clean AlN(101̄0) slab, C atom (in C5H7O2; bonded to O and 2 C, and to N of the surface) of reacted acetylacetone (enol) (split into C5H7O2 (on Al and N) and H (on N)), surface coverage 1.08 nm⁻²; r²SCAN ΔSCF on r²SCAN+rVV10 geometries (remark: not checked against measurements; other products may be lower); C 1s photoelectron peak shift on the binding-energy scale, measured from C bonded to O and 2 C in Hacac vapour with heavy neighbours 1.25, 1.43 and 1.50 Å away: -1.31 eV; initial-state part of the C 1s shift (relative to C bonded to O and 2 C in gaseous Hacac, 1.25, 1.43 and 1.50 Å from its heavy neighbours): 0.15 eV; final-state (screening) part of the C 1s shift (relative to C bonded to O and 2 C in gaseous Hacac, 1.25, 1.43 and 1.50 Å from its heavy neighbours): -1.46 eV
bare Ru(0001), reaction benzotriazole → C6H4N3* + H* (by C-H scission), 1.01 nm² cell, gas at 10 Pa; transition-state theory on r²SCAN+rVV10 (remark: this method missed its lab check on sticking probabilities; with estimated vibrations); log10(A / s⁻¹) for the reaction from the adsorbed state at 250 °C: 13.4; log10[k(250 °C)/s⁻¹] for the adsorbed precursor state reacting: 5.4
gas-phase dissociation iPrNH2 → (CH3)2CNH2 + H, parent molecule: isopropylamine; CCSD(T)//ωB97X-D3(BJ) (remark: not checked against measurements); ΔE_diss(0 K): 3.86 eV
antipolar ZrO₂ (orthorhombic, Pbca, No. 61) with cation-site occupancies of 3.12% Y and 3.12% Ga and a compensating O-site vacancy fraction of 1.56%, zero pressure, one Zr₃₀YGaO₆₃ SQS; HSE06 on r²SCAN+rVV10 geometries (remark: not checked against measurements); highest occupied level relative to that of the polar Pca2_1 phase, aligned at the anions: -0.16 eV; conduction-band offset relative to the polar Pca21 phase (anion-aligned): 0.05 eV
Si(100)-(2×1), with one F on each dimer atom, N atom (bonded to H and 2 C, and to Si of the surface) of intact adsorbed HNMe2, coverage 0.85 per nm²; r²SCAN on r²SCAN+rVV10 geometries; ground-state q_Bader(N): -1.27 e; Bader atomic charge q(N) in the core-hole final state, hole charge counted: -1.26 e; increase in the adsorbate's Bader electron population with the core hole (an overestimate of the charge transfer): 0.22
gaseous AuF, name: gold monofluoride; r²SCAN-D4//ωB97X-D3(BJ) (remark: not checked against measurements); E(neutral) − E(anion) with both at the neutral equilibrium geometry: 2.28 eV; electron affinity (adiabatic): 2.35 eV; VDE (anion): 2.63 eV
gas-phase ligand exchange between RhF₆ and SiH₂Cl₂ to form RhClF₅ and SiH₂ClF; PBE0-D3(BJ)//ωB97X-D3(BJ) (remark: not checked against measurements); ΔH_rxn at 298 K: -76.8 kJ mol⁻¹
distorted form of the adsorbate-free c-TaN(100) surface, N atom (bonded to H and 2 Si, and to Ta of the surface) of intact adsorbed SiMe3(NHSiMe3), surface coverage 0.65 nm⁻²; r²SCAN on r²SCAN+rVV10 geometries (remark: the thin slab distorts; the surface is metastable, as it has a lower form; at best metastable, as a reacted form is lower); ground-state q_Bader(N): -1.94 e
pristine Mo(110), reaction EtOH → OEt* + H* (by O-H scission; EtOH = ethanol), 1.12 nm² surface unit cell; rev-vdW-DF2//r²SCAN+rVV10 (remark: r2SCAN+rVV10 missed its lab check on barriers); activation barrier from the adsorbed state: 0.23 eV; transition-state level, with the zero of energy at the separated reactants: -0.69 eV
the gas-phase dissociative electron attachment e⁻ + Zr(allyl)Cl3 → Zr(allyl)Cl2⁻ + Cl; ωB97M-V//ωB97X-D3(BJ) (remark: not checked against measurements); thermochemical reaction threshold ΔE(0 K): 3.03 eV
clean Si(001)-2×1 at an in-plane strain of −3.0%, reaction Pb (adatom) + Si (top layer) → Pb (top layer) + Si (adatom) (an adatom's exchange into the top layer), surface cell area 2.22 nm²; rev-vdW-DF2//r²SCAN+rVV10 (remark: not checked against measurements); reaction energy: 0.42 eV
Y,Ga-codoped polar orthorhombic (Pca2_1) ZrO₂ with Y on 6.25% and Ga on 6.25% of the cation sites and compensating vacancies on 3.12% of the O sites, zero external stress, single Zr₂₈Y₂Ga₂O₆₂ SQS cell, lowest-lying free (unconstrained) switching path found, 32-f.u. cell; HSE06 on r²SCAN+rVV10 geometries; calculated E_gap (at the transition state): 4.87 eV